{"formula": "Sr-Al compound Sr7Al13", "sg": "P-3m1", "xc": "DFT-r2SCAN", "C11 [GPa]": 98.5, "C12 [GPa]": 22.7, "C13 [GPa]": 22.5, "C33 [GPa]": 94.4, "C44 [GPa]": 35.4, "C14 [GPa]": -5.8}
{"formula": "Ag6SeF12", "sg": "R-3", "xc": "DFT-r2SCAN", "C15 [GPa]": -1.8}
{"formula": "C26H36Cd2N2S6", "sg": "P-1", "xc": "r2SCAN+rVV10", "C44 [GPa]": 11.1, "C55 [GPa]": 6.1, "C66 [GPa]": 3.7, "C14 [GPa]": 1.6, "C15 [GPa]": -2.8, "C16 [GPa]": -1.6}
{"formula": "Y3NiGa2Al3", "sg": "P-62m", "xc": "DFT-r2SCAN", "C11 [GPa]": 168, "C12 [GPa]": 44.1, "C13 [GPa]": 59.1, "C33 [GPa]": 167, "C44 [GPa]": 95.3}
{"formula": "mercury tungsten oxide (Hg2WO4)", "sg": "C2/c", "xc": "DFT-r2SCAN", "C44 [GPa]": 16.5, "C55 [GPa]": 52.3, "C66 [GPa]": 5.1, "C15 [GPa]": 28.9, "C25 [GPa]": 12.4, "C35 [GPa]": 44.6}
{"formula": "Nd2B8O15", "sg": "P2/c", "xc": "DFT-r2SCAN", "C46 [GPa]": 17.7}
{"formula": "C10H10Li2O8S2", "sg": "P21/c", "xc": "r2SCAN+rVV10", "C46 [GPa]": 3.3}
{"formula": "PdCuGe", "sg": "C2/m", "xc": "DFT-r2SCAN", "C11 [GPa]": 215, "C12 [GPa]": 135, "C13 [GPa]": 90.3, "C22 [GPa]": 131, "C23 [GPa]": 111, "C33 [GPa]": 249}